Compound & Symmetry & Functional & Cell parameter a [Å] & Length of lattice vector c [Å] & Density [g/cm3] & Mean nearest-neighbour (NN) spacing [Å] \\
\hline
RuTaBa$_{2}$O$_{6}$ & No. 123 & DFT-PBEsol & 4.043 & 8.022 & 8.264 & 2.146 \\